Calculated properties

- Ti₂TaSn (space group Cmcm, No. 63): DFT-r2SCAN E_f -0.30 eV/atom
- SrAg2Si2 (space group I4/mmm): DFT-r2SCAN N_4d(E_F) of Sr in states/(eV·Sr atom) 0.26, N_4d(E_F) of Ag in states/(eV·Ag atom) 0.069, N_3p(E_F) of Si in states/(eV·Si atom) 0.39
- Na₄CeDy₃S₈ (space group R3̄m, No. 166): r2SCAN shifted to the HSE06 gap long-wavelength refractive index 2.06, electronic dielectric constant 4.24, index of refraction at 589 nm 2.12, Δn (long-wavelength limit) 0.099, 589 nm birefringence 0.114, V-number 25
- ScTiSb (space group P4/nmm, No. 129): DFT-r2SCAN E_f -0.81 eV/atom
- Tb2Al3Ge4 (space group Cmce): DFT-r2SCAN ⟨V_Bader⟩(Tb) 17.5 Å^3, ⟨V_Bader⟩(Al) 9.4 Å^3, ⟨V_Bader⟩(Ge) 27.4 Å^3
- ordered Ba₀.₅Sr₂.₅Ga₂ (space group C2/m, No. 12): DFT-r2SCAN electronic DOS at the Fermi energy 0.70 per eV per atom
- ErH3 (space group Fm-3m): DFT-r2SCAN N_5d(E_F) of Er in states/(eV·Er atom) 0.23, N_1s(E_F) of H in states/(eV·H atom) 0.007
- ordered Hf₁.₅Ti₁.₅In (space group Immm, No. 71): DFT-r2SCAN maximum sphere-projected spin moment 0.78 μ_B